{"formula": "GaFe2MoN", "sg": "P4/mmm, tetragonal", "xc": "r2SCAN", "N quadrupolar coupling constant C_Q (absolute value) [MHz]": 1.07, "highest ν_NQR(N) [MHz]": 0.804}
{"formula": "Cs2Sb2OF10", "sg": "P2/c, monoclinic", "xc": "r2SCAN", "Sb quadrupolar coupling constant C_Q (absolute value) [MHz]": 81.8, "highest ν_NQR(Sb) [MHz]": 23.6, "electric field gradient V_zz at O [×10²¹ V/m²]": 13.1, "EFG asymmetry parameter η at the O site": 0.52, "O quadrupolar coupling constant C_Q (absolute value) [MHz]": 8.12, "highest ν_NQR(O) [MHz]": 2.32}
{"formula": "Ga10MnLa2", "sg": "I4/mmm, tetragonal", "xc": "r2SCAN", "Mn quadrupolar coupling constant C_Q (absolute value) [MHz]": 32.7, "highest ν_NQR(Mn) [MHz]": 9.82}
{"formula": "Hf2MnFe", "sg": "P4/mmm", "xc": "r2SCAN", "Mn quadrupolar coupling constant C_Q (absolute value) [MHz]": 2.56, "highest ν_NQR(Mn) [MHz]": 0.769, "electric field gradient V_zz at Fe [×10²¹ V/m²]": -1.12, "EFG asymmetry parameter η at the Fe site": 0.00}